Calculated properties

cubic MgO (Fm-3m), B hopping between interstitial positions, path: the lowest for long-range travel, charge +3 by HSE06 (remark: not checked against measurements) -> migration barrier 2.63 eV, migration volume (positive if pressure raises the barrier) 5.9 Å³, slope of the migration barrier with tensile biaxial strain in the (001) plane (minimum over orientations) -293 meV/%, slope of the migration barrier with tensile biaxial strain in the (001) plane (maximum over orientations) 21 meV/%, slope of the migration barrier with tensile strain under uniaxial stress along [110] (minimum over orientations) -223 meV/%, slope of the migration barrier with tensile strain under uniaxial stress along [110] (maximum over orientations) 14 meV/%
Rh adatom on RhSi(010) (MnP prototype, Rh/Si termination), unreconstructed surface by PBEsol (remark: the same calculation in r2SCAN missed its lab check on pure metals' adatoms) -> migration barrier (along [100]) 1.21 eV, activation energy of diffusion, formation plus migration (along [100], stoichiometric crystal at 300 °C) 1.55 eV